Within r2SCAN ΔSCF, a Si-on-B substitution adjacent to a vacant N site in h-BN (at the measured lattice, charge +2, atom: N with 2 B at 1.43 to 1.46 Å and 1 Si at 1.70 Å, 1.7 Å from the defect) (remark: such values missed their lab check) is found to have an E$_B$(N 1s) − E$_B$(N 1s, perfect crystal) of 1.65 eV, a N 1s initial-state CLS vs. defect-free bulk of 1.83 eV and a screening contribution to the N 1s binding-energy shift with respect to the pristine crystal of -0.18 eV.